DFT results

Li4CoFeO6 in P1 by HSE06 → highest Fe on-site moment magnitude within atom-centered spheres 3.31 μB, highest Co on-site moment magnitude within atom-centered spheres 0.90 μB, highest O on-site moment magnitude within atom-centered spheres 0.17 μB
Ru2GaB in Cmcm by r²SCAN → NN Ru–B separation 2.16 angstrom, NN Ga–B separation 2.36 angstrom
tetragonal cesium potassium sodium selenide (CsKNa₂Se₂) in #99 by r²SCAN+rVV10 → electric field gradient (EFG) Vzz at cesium nuclei 1.87 ×10²¹ V/m², asymmetry parameter of the electric field gradient at Cs 0.00, unsigned quadrupole coupling constant (QCC) of Cs 0.155 MHz, highest nuclear quadrupole resonance frequency of cesium 0.033 MHz, electric field gradient (EFG) Vzz at potassium nuclei 0.59 ×10²¹ V/m², asymmetry parameter of the electric field gradient at K 0.00
Ni4GaSi in Pmc21 by r²SCAN → Si 3p electron count per atom (filled states) 3.0, EF-referenced center of mass of the occupied Si 3p partial DOS -4.87 eV